Computed values

When ordered Hf0.5Zr0.5RhSb (R3m) is calculated with r²SCAN, the strongest Raman line is 207 cm-1, the strongest Raman line percent of area is 35, the strongest Raman line efficiency is 2200 ×10⁻⁹ per cm per sr, the total Raman efficiency is 6300 ×10⁻⁹ per cm per sr and the mean electronic permittivity is 14.84.
When electrons as charge carriers in ordered Ba1.5Ca0.5TiO4 (P-3m1) is calculated with r2SCAN + SOC, the highest power factor over relaxation time (300 K) is 18 ×10¹⁰ W/(m K² s), the highest power factor over relaxation time (600 K) is 37 ×10¹⁰ W/(m K² s) and the highest power factor over relaxation time (900 K) is 43 ×10¹⁰ W/(m K² s).
We ran r2SCAN+rVV10 on Se2Sn (R-3m) and found that its mean phonon frequency (Sn) is 130 cm-1 and its mean phonon frequency (Se) is 141 cm-1.
When BaHfO8P2 (C2/m) is calculated with r²SCAN, the strongest Raman line is 341 cm-1, the strongest Raman line percent of area is 17, the strongest Raman line efficiency is 36 ×10⁻⁹ per cm per sr, the total Raman efficiency is 210 ×10⁻⁹ per cm per sr and the mean electronic permittivity is 2.83.